{"compound": "SiGe4C", "space_group": "P3m1", "system": "at 1.5 GPa", "method": "PET-OMat-S (machine-learned potential)", "mean atomic volume [Å³/atom]": 19}